Formula  Case  Method  Remark  Initial-state S 2p BE shift vs. pristine bulk (one atom, 0.1 Å from defect center) [eV]  Initial-state chemical shift of the W 4f binding energy with respect to the defect-free host, averaged over 2 atoms located 2.2 Å from the center of the defect [eV]  Initial-state chemical shift of the S 2p binding energy with respect to the defect-free host, averaged over 4 atoms located 3.1 Å from the center of the defect [eV]  Initial-state chemical shift of the S 2p binding energy with respect to the defect-free host, averaged over 4 atoms located 3.5 Å from the center of the defect [eV]  Initial-state chemical shift of the S 2p binding energy with respect to the defect-free host, averaged over 4 atoms located 4.0 Å from the center of the defect [eV]  Initial-state W 4f BE shift vs. pristine bulk (one atom, 4.2 Å from defect center) [eV]
2H-tungsten disulfide  sulfur–tungsten divacancy (V_S–V_W), 2H stacking, cell parameters taken from experiment, defect charge 0  r2SCAN meta-GGA  such values missed their lab check, which had only other elements  0.28  0.23  -0.87  0.08  0.29  0.18